monoclinic O2Zr, Nb_Zr-Ga_Zr complex by PBE0 (remark: the host may rearrange around Ga_Zr–Nb_Zr(+2); the host may rearrange around Ga_Zr(+1)) => binding energy (positive if they attract) (Ga_Zr(+1) + Nb_Zr(+1) → Ga_Zr–Nb_Zr(+2)) 0.03 eV